Task: estimate the r2SCAN+U result for VSiF<sub>6</sub> (space group P312, #149).
Answer: calculated density 3.68 g/cm3 and E<sub>hull</sub> (compound itself excluded from the hull) 23 meV atom⁻¹

Q: What does r²SCAN give for URh₃B₂ (space group P6/mmm, No. 191)?
A: The calculated density is 11.93 g/cm3, the E<sub>hull</sub> (compound itself excluded from the hull) is 6 meV atom⁻¹, the cohesive energy (E<sub>coh</sub>) is 6.32 eV atom⁻¹ and the D(E<sub>F</sub>) is 0.38 per eV per atom.

Q: What does r2SCAN+U give for CrOF (space group Pmn2<sub>1</sub>, #31)?
A: The calculated density is 4.58 g/cm3 and the E<sub>hull</sub> (compound itself excluded from the hull) is 47 meV atom⁻¹.

Task: estimate the r²SCAN result for ordered Mg<sub>0.4</sub>Zn<sub>0.6</sub>S (space group C2, #5).
Answer: calculated density 3.24 g/cm3, E<sub>hull</sub> (compound itself excluded from the hull) 23 meV atom⁻¹ and cohesive energy (E<sub>coh</sub>) 3.50 eV atom⁻¹

Q: What does r2SCAN+rVV10 give for Cs2AgPdBr5 (space group P4/mmm)?
A: The calculated density is 4.86 g/cm3, the E<sub>hull</sub> (compound itself excluded from the hull) is 8 meV atom⁻¹ and the cohesive energy (E<sub>coh</sub>) is 3.02 eV atom⁻¹.

Task: estimate the PBE result for LuNiB4 (space group Cmmm).
Answer: calculated density 8.25 g/cm3, cohesive energy (E<sub>coh</sub>) 6.20 eV atom⁻¹ and D(E<sub>F</sub>) 0.34 per eV per atom

Q: What does r²SCAN give for V7Al3 (space group I4/m)?
A: The calculated density is 5.08 g/cm3, the E<sub>hull</sub> (compound itself excluded from the hull) is 21 meV atom⁻¹, the cohesive energy (E<sub>coh</sub>) is 4.61 eV atom⁻¹ and the D(E<sub>F</sub>) is 0.81 per eV per atom.

Task: estimate the r2SCAN+U result for Na<sub>2</sub>AlMoO<sub>4</sub> (space group C2/m, #12).
Answer: calculated density 4.67 g/cm3